DFT results

| Formula | Space group | Functional | Result |
|---|---|---|---|
| Cu2CaBaSi2 | P-3m1 | r²SCAN | first-neighbor distance r(Cu–Si) 2.37 Å; first-neighbor distance r(Ca–Cu) 3.14 Å; first-neighbor distance r(Ba–Si) 3.45 Å |
| Pd4Zr3P3 | Pnma | r²SCAN | first-neighbor distance r(Pd–P) 2.43 Å; first-neighbor distance r(Zr–P) 2.69 Å |
| Ca3MnP3 | Imm2 | r²SCAN | first-neighbor distance r(Mn–P) 2.36 Å; first-neighbor distance r(Ca–P) 2.82 Å |
| PbNa2F6 | P42/mnm | r²SCAN | first-neighbor distance r(Pb–F) 2.08 Å; first-neighbor distance r(Na–F) 2.25 Å |
| CaMgCu2 | Pnma | r²SCAN | shortest Cu–Cu distance 2.48 Å; first-neighbor distance r(Mg–Cu) 2.68 Å; first-neighbor distance r(Ca–Cu) 2.96 Å |
| NbFeAl2 | P4/mmm | r²SCAN | first-neighbor distance r(Fe–Al) 2.46 Å; first-neighbor distance r(Nb–Al) 2.89 Å |
| Rh2Eu5 | C2/c | r²SCAN | first-neighbor distance r(Eu–Rh) 2.88 Å |
| Ni4MnCe | F-43m | r²SCAN | shortest Ni–Ni distance 2.42 Å; first-neighbor distance r(Mn–Ni) 2.86 Å; first-neighbor distance r(Ce–Ni) 2.87 Å |